Computed values

formula, space group, system, theory, result
Ni2B, I4/mcm, "V(B)^{0} defect, 24 atoms/cell", PBEsol, mean outward shift of the defect site's first shell of neighbours -0.002 Å; largest shift of a host atom 0.035 Å
Sn2GeSi2CN8, Pm, -, LDA, formation energy -0.36 eV/atom
InGa2Al2N5, Cm, "V(N)^{0} defect (next to 3 Ga and 1 In), 30 atoms/cell", WC, largest spin moment on one atom 0.073 μB
ThPd2H2, P6/mmm, "(11-20) surface, 4.6 Å film", r2SCAN, density of states within about 0.2 eV of the Fermi level 0.443 states/eV per atom